Calculated properties

We ran DFT (PBEsol) on a rock-salt SrS(110) slab (space group Fm-3m, no. 225) (10.6 Å thick) and found that its electron affinity is 2.12 eV.
When a neutral Ni vacancy in Co4Ni3 (space group P63/m) (28-atom cell, Ni-rich) is calculated with HSE06 hybrid DFT (remark: doubtful: it includes the strain energy of another functional's geometry), the defect formation enthalpy ΔHf is 0.95 eV.
When phosphorus replacing tellurium (P_Te) in Sc2SbTe (space group P4/mmm, no. 123) (1 of 8 replaced) is calculated with r2SCAN meta-GGA, the substitution energy is -0.97 eV.
We ran r2SCAN meta-GGA on aluminum replacing lead (Al_Pb) (next to 6 Te) in Sn3Pb3SeTe5 (space group P2/m, no. 10) (1 of 6 replaced) and found that its calculated E_LUMO − E_HOMO is 0.000 eV.
We ran DFT-LDA on platinum replacing gold (Pt_Au) (next to 2 Au and 10 Ni) in Ni-Au compound Ni13Au3 (space group Amm2, no. 38) (1 of 6 replaced) (remark: doubtful: the average over energy may be far from the value at the Fermi level itself, and can even change the other way) and found that its spin polarisation near the Fermi level is -59.57 %.
We ran r2SCAN+rVV10 on Cr substituting for Pt in a sheet of MnPt3O8 (1 in 9) and found that its total spin magnetic moment of the cell is 11 Bohr magnetons and its maximum local spin moment is 2.769 Bohr magnetons.
We ran HISS on a neutral arsenic-on-phosphorus antisite (As_P) (site 1 of 6) in In7P6As (space group P1, no. 1) (supercell of 28 atoms) and found that its calculated max. energy gap near EF is 1.627 eV and its calculated E_LUMO − E_HOMO is 1.627 eV.
When palladium replacing copper (Pd_Cu) in stannite ZnCu2GeSe4 (space group I-42m, no. 121) (1 of 8 replaced) is calculated with HSE06 hybrid DFT, the calculated max. energy gap near EF is 0.352 eV and the calculated E_LUMO − E_HOMO is 0.000 eV. Experimentally, undoped ZnCu2GeSe4 (tetragonal) has a band gap of 1.63 eV.
We ran r2SCAN meta-GGA on the (100) surface plane of Rh-Ni-Cu compound RhNiCu2 (space group I-4m2, no. 119) (3.6 Å thick) and found that its magnetic moment per atom is 0.37 μB/atom.
When the neutral bromine vacancy (V_Br) in Zn2PBr (space group P-4m2, no. 115) (supercell of 32 atoms) is calculated with DFT (PBEsol), the calculated max. energy gap near EF is 0.839 eV and the calculated E_LUMO − E_HOMO is 0.000 eV.
We ran MS0 on the Ag-Al compound Ag6Al (space group R-3, no. 148) (remark: doubtful: it includes the strain energy of another functional's geometry) and found that its E_form is -0.08 eV atom⁻¹.
When the (10-10) surface plane of Ti-Ni-Cu compound Ti2Ni3Cu3 (space group R32, no. 155) (5.9 Å thick) is calculated with r2SCAN meta-GGA, the electronic DOS in a window of about ±0.2 eV centered on the Fermi energy is 0.769 states/eV per atom.
We ran HSE06 hybrid DFT on neutral nitrogen in an interstitial position (N_i) in Au-Ag-In-Sn compound Au2Ag7InSn2 (space group P3m1, no. 156) (supercell of 48 atoms) and found that its electronic DOS in a window of about ±0.4 eV centered on the Fermi energy is 0.249 states/eV per atom.
When the (10-10) surface of Y3AgAl3Ge2 (space group P-62m) (6.0 Å film) is calculated with HSE06 hybrid DFT, the electron work function is 2.96 eV.
When manganese replacing nickel (Mn_Ni) (next to 12 Ni) in Ni-Sn compound Ni7Sn (space group Fm-3m, no. 225) (1 of 28 replaced) is calculated with MVS (remark: doubtful), the total spin magnetic moment of the cell is 17.85 Bohr magnetons.
When MnSn4Se5 (manganese tin selenide) (space group I4, no. 79) is calculated with OFR2, the maximum local spin moment is 4.341 Bohr magnetons.
We ran r2SCAN+D4 on the neutral antimony vacancy (V_Sb) (site 2 of 2) in Al5In2As5Sb2 (space group Cm, no. 8) (supercell of 42 atoms) and found that its maximum local spin moment is 0.090 Bohr magnetons.
When NbW4Mo (space group C2/m) is calculated with DFT (PBEsol), the bulk modulus K is 293 GPa.
When nitrogen replacing oxygen (N_O) (4-fold site) in ZnVO3 (zinc vanadium oxide) (space group Cmcm, no. 63) (1 of 18 replaced) is calculated with HSE06 hybrid DFT (remark: doubtful), the calculated max. energy gap near EF is 1.810 eV.
We ran r2SCAN meta-GGA on platinum replacing tellurium (Pt_Te) in beta-TeO3 (1 of 8 replaced) and found that its lattice parameter a is 4.927 Å, its c lattice constant is 13.10 Å, its mean dopant-site bond length (CN = 6) is 1.947 Å and its lattice volume change on a per-atom basis is -0.570 %.
We ran DFT (PBEsol) on the (100) surface plane of Hf-Ti-In compound Hf2Ti4In3 (space group C2/m, no. 12) (6.9 Å thick) and found that its electronic DOS in a window of about ±0.2 eV centered on the Fermi energy is 1.203 states/eV per atom.
We ran r2SCAN+rVV10 on a neutral C interstitial in Co8Ge (space group I4/mmm) (27-atom cell) and found that its electronic DOS in a window of about ±0.4 eV centered on the Fermi energy is 0.855 states/eV per atom, its spin polarisation near the Fermi level is -63.67 %, its total spin magnetic moment of the cell is 38.73 Bohr magnetons and its maximum local spin moment is 1.907 Bohr magnetons.
When a sheet of NbPo2H (space group R3m, no. 160) (thickness of 3 layers) is calculated with HSE06+D3, the calculated minimum direct band gap is 1.789 eV.
We ran DFT (PBEsol) on the La-Ag-In compound La6AgIn5 (space group Cmmm, no. 65) and found that its volume per atom is 29.1 Å³/atom.
We ran r2SCAN+rVV10 on the (010) surface plane of Zr2NiS4 (zirconium nickel sulfide) (space group Cm, no. 8) (5.5 Å thick) and found that its ionization energy is 4.69 eV.
When a Bi3LiO4At2(110) slab (space group Amm2, no. 38) (5.9 Å thick) is calculated with DFT (PBEsol) (remark: doubtful: the cell isn't fully relaxed), the electron affinity is 3.29 eV.
When Pb substituting for Fe in L10 NiFe (space group P4/mmm) (1 in 16) is calculated with r2SCAN+rVV10, the electronic DOS in a window of about ±0.4 eV centered on the Fermi energy is 0.619 states/eV per atom, the spin polarisation near the Fermi level is -52.23 % and the maximum local spin moment is 3.057 Bohr magnetons.
We ran r2SCAN meta-GGA on the (100) surface plane of Ca-Sc-Ti-Pt compound CaScTiPt2 (space group I-4m2, no. 119) (13.1 Å thick) and found that its specific surface energy is 1.39 J m⁻².
When bismuth replacing platinum (Bi_Pt) in Sr2TiPtO6 (strontium titanium platinum oxide) (space group I4/m, no. 87) (1 of 4 replaced) is calculated with HSE06 hybrid DFT (remark: doubtful: it includes the strain energy of another functional's geometry), the substitution energy is 0.55 eV.
We ran HSE06 hybrid DFT on the (11-20) surface plane of YInSe2 (yttrium indium selenide) (space group R3m, no. 160) (6.1 Å thick) and found that its calculated band gap Eg is 2.04 eV.
We ran LDA (VWN) on the (111) surface plane of Tm-Pt compound TmPt3 (space group Pm-3m, no. 221) (4.7 Å thick) and found that its spin polarisation near the Fermi level is -73.43 % and its maximum local spin moment is 1.470 Bohr magnetons.
When RbLiCuAs (rubidium lithium copper arsenide) (space group P21/m, no. 11) is calculated with DFT (PBEsol), the volume per atom is 25.1 Å³/atom.